Computed values

[r2SCAN] a-InGaZnO4 (low density, 4.75 g/cc), In atom (neighbours O at 2.04, 2.16, 2.16 and 2.24 Å; H at 1.82 Å; nearest metal In at 3.04 Å; 1.66 Å from the defect) at an O vacancy holding one H (charge +1; as H on metal; the missing O was bonded to 2 In and 1 Zn; nearest metals In at 1.7 Å, In at 2.4 Å, Ga at 3.1 Å, Zn at 3.3 Å and In at 3.6 Å) (remark: such values missed their lab check, which had only other elements; a learned potential made the glass): C_Q(¹¹⁵In) = -298 MHz, EFG asymmetry parameter η = 0.64